DFT results

HSE06 (partly with r2SCAN force constants) + T-matrix and Boltzmann transport predicts that the O vacancy in monoclinic ZrO2 [No. 14] (threefold-coordinated O site, +2 charge state, free-carrier scattering neglected, directionally averaged) (remark: the same calculation in r2SCAN missed its lab check on dopants that give free carriers; the defect's scattering is probably a little low; the host's anharmonic force constants fit less well than usual; a lower structure may have been missed; this charge state may not be the stable one) has a defect concentration for a 10% reduction in lattice thermal conductivity at 300 K of 6.4e+19 cm⁻³. r2SCAN meta-GGA gives H interstitial near the Si(001) interface with Al2O3 (1.5 Å into the amorphous Al2O3 from interface 2, the lower (001) face of Si against Al2O3, bonded to 1 O at charge +1, bonded to 1 Si at charge -1, Fermi level at the VBM of Si, against H2 molecules) (remark: one site in one model; its depth differs with its charge; not checked against measurements) a ΔHf (q = -1) of 0.99 eV. PBEsol ΔSCF on HSE06 geometries predicts that a Si atom (bonded to 4 C at 1.80 to 1.87 Å; bonded to the added C; 3.5 Å into the 4H-SiC from the interface at the C face (000-1) of 4H-SiC) at interstitial C (charge +1; spin moment 1 μB; 5.3 Å into the 4H-SiC from the interface at the C face (000-1) of 4H-SiC) in a stack of SiO2 on the polar faces of 4H-SiC (remark: atoms' shifts narrowly missed their lab check; one small model of the interface; the mean of any spin-split line; the frozen core made Si's shifts 12% too large in test molecules) has a ΔBE(Si 2p) vs. the interior average of defect-free 4H-SiC of 0.36 eV. r2SCAN+rVV10//rev-vdW-DF2 predicts that Mo(CH3)Cl(ads) → MoCl(ads) + CH3(ads) on Mo(321) (remark: this method puts whole depositions too far uphill) has a reaction energy relative to isolated adsorbed species, without coadsorbate interactions of -0.48 eV. r2SCAN ΔSCF on r2SCAN+rVV10 geometries gives a C atom (in C3H8N; bonded to 3 H and C) of the adsorbed product of the step Hf(NEtMe)4 → Hf(NEtMe)3* + NEtMe* on clean TiN(100) surface (surface coverage 0.86 nm⁻²) (remark: its lab check passed, but had no case like this; the product may have lower forms; the hole is probably overscreened in this small cell) an EB(C 1s) (EF = 0, calibrated to one experimental line) of 285.87 eV. LAK ΔSCF on r2SCAN geometries gives an O atom (of a hydroxyl; neighbours Zn at 1.94 Å (which has 4 O), Ga at 2.14 Å (5 O), In at 2.25 Å (4 O); H at 1.001 Å; 1.0 Å from the defect) at interstitial H (charge -1; as a hydroxyl; nearest metals Zn at 2.4 Å, Ga at 2.5 Å, Ga at 2.6 Å, In at 2.8 Å and Ga at 2.8 Å) in non-crystalline In–Ga–Zn oxide with [In]:[Ga]:[Zn] = 2:1:2 (remark: a learned potential made the glass; the structure isn't a minimum in HSE06; it may ionize in a larger cell; metals trap two of the electrons, and in HSE06 such forms are almost never as stable as charge +1; includes a lasting rearrangement of the glass; without the cell's charged background, about 0.2 eV higher per unit of positive charge) an O 1s BE shift vs. mean O BE of the defect-free film of 0.86 eV. scalar-relativistic MP2 predicts that a neutral Nb atom interacting with a neutral Ta atom in vacuum (state: lowest found, energy reference: free atoms) (remark: not checked against measurements; lacks spin-orbit coupling, which matters here) has a two-body interaction energy at 1.1 Å separation of 122.9 eV, a two-body interaction energy at 1.2 Å separation of 72.01 eV and a two-body interaction energy at 1.3 Å separation of 40.49 eV. rev-vdW-DF2 + harmonic transition-state theory predicts that migration of the Cl atom from a deeper site toward the Al-terminated (100) surface of RuAl (from the preferred subsurface site in the top 2.15 Å to the preferred adsorption site, at 1.4 Cl atoms per nm²) (remark: not checked against measurements; a host atom moved far off its site; a lower route may have been missed; the saddle leads to a state with a displaced host atom) has a decadic logarithm of the 200 °C rate coefficient in s⁻¹ of 3.6, a decadic logarithm of the 300 °C rate coefficient in s⁻¹ of 5.2 and a decadic logarithm of the 400 °C rate coefficient in s⁻¹ of 6.3. transition-state theory on rev-vdW-DF2//r2SCAN+rVV10 predicts that HfI4 adsorbed on a full inhibitor layer of aniline (bound by aniline → C6H6N* + ½ H2; 1.9 per nm²) on bare Ru(0001) slab (1.57 nm² periodic slab model) (remark: not checked against measurements; with estimated vibrations) has an Arrhenius activation energy of molecular desorption at 250 °C of 1.60 eV, a log10 of the rate constant for non-dissociative desorption in s⁻¹ at 150 °C of -0.6, a log10 of the rate constant for non-dissociative desorption in s⁻¹ at 250 °C of 3.1 and a log10 of the rate constant for non-dissociative desorption in s⁻¹ at 350 °C of 5.5. ωB97X-D3(BJ) predicts that gaseous Zn(OH)(Me-amd)⁺ (doublet, cation of: (N,N'-dimethylacetamidinato)(hydroxo)zinc) has a Zn-O internuclear distance of 1.763 Å, a minimum center–ligand bond length r(Zn–N) of 2.071 Å, a longest center-to-ligand Zn–N distance of 2.101 Å, a nitrogen–zinc–nitrogen angle of 63 degrees, a θ_min(N–Zn–O) of 138 degrees and a θ_max(N–Zn–O) of 159 degrees. HSE06 ΔSCF gives an O atom (bonded to 2 Al at 1.77 to 1.90 Å and 1 Ga at 1.86 Å; 0.4 Å into the amorphous Al2O3 from the interface) in a stack of amorphous Al2O3 on amorphous InGaZn4O7 (remark: atoms' shifts narrowly missed their lab check; one small model of the interface; includes this model's interface dipole) a core-level shift (CLS) of O 1s from its mean binding energy at interior sites of the amorphous InGaZn4O7 of 1.23 eV. ωB97M-V/SMD//B3LYP-D4 gives HF2⁻-induced Ge–Ge cleavage of GeH2(GeH3)-GeH3 in water (cluster model for Ge) (direct mechanism with no adduct intermediate, 3 additional explicit waters, etchant concentration 1 mol/L) (remark: this method missed its lab check) a ΔG(separated reactants → reactant complex) at 25 °C of 28.8 kJ mol⁻¹, a Gibbs energy of the transition state relative to the separated reactants (Ge-F forms, Ge-Ge breaks and H transfer, 25 °C) of 145.8 kJ/mol and a ΔG(separated reactants → product complex) at 25 °C of 33.3 kJ mol⁻¹.